Calculated properties

## copper (Fm-3m), Zr_Cu–Cl_Cu defect pair, 108-site supercell
r2SCAN meta-GGA results
d(Zr–Cl) in the lowest-energy structure found: 2.56 Å